First-principles data

## LaNiCu4 (space group Cmmm)
r2SCAN results
magnetic moment per atom: 0.0 μB/atom

## LiInO2 (space group R-3m)
r2SCAN results
volume: 11 Å³ per atom

## Cu2ZrGa (space group Fm-3m)
PBE results
calculated density: 7.88 g cm⁻³
E_hull (compound itself excluded from the hull): 41 meV per atom
E_coh: 4.27 eV/atom
N(E_F): 0.31 per eV per atom

## ordered ScOI0.5Cl0.5 (space group Pmmn)
HSE06+D3 results
calculated E_g: 3.2 eV